Computed values

Compound & Space group & System & Theory & Remark & Result \\
\hline
Cs$_{2}$K$_{2}$OsO$_{4}$ & C2/m & - & HSE & - & net magnetization 0.22 μB per atom \\
Nb$_{6}$MnRh & Pm$\bar{3}$ & Rh$_{Nb}^{0}$, supercell of 32 atoms & r2SCAN+rVV10 & doubtful: the cells may be in different spin or electronic states, so their differences needn't come from the stated change & density of states within about 0.4 eV of the Fermi energy 0.927 states/eV per atom; DOS spin polarization near E$_{F}$ -11.62 %; total magnetization of the cell 8.54 μ_B; largest on-site spin moment 3.374 μ_B \\
Pt4Ag & R-3m & (0001) surface, 11.6 Å film & optPBE-vdW & - & vacuum work function 6.00 eV \\
CdAlAsSe & R3m & - & PBEsol+D3(BJ) & doubtful: it includes the strain energy of another functional's geometry & heat of formation -0.41 eV atom⁻¹ \\
MgZn4S4Se & Imm2 & Ga substituting for Mg, 1 in 5 & r²SCAN & - & a 3.886 Å; cell parameter along the b axis 3.889 Å; c 27.61 Å; average bond length at the dopant site (4 nearest neighbors) 2.484 Å; ΔV$_{atom}$/V$_{atom}$ 0.386 % \\
Mg4Pd3In & P4/mmm & neutral Mg-on-In antisite, 32-atom cell & r²SCAN & - & density of states within about 0.4 eV of the Fermi energy 0.328 states/eV per atom \\
beta-TeI & C2/m & Bi substituting for Te (5-fold site), 1 in 12 & DFT-LDA & doubtful: it includes the strain energy of another functional's geometry & energy of substitution -0.01 eV \\
InGaB$_{2}$As$_{4}$ & P1 & Ga$_{In}^{0}$, supercell of 32 atoms & r2SCAN+D3(BJ)-ATM & - & computed max. energy gap near E$_{F}$ 0.534 eV; computed energy gap between occupied and unoccupied states 0.534 eV \\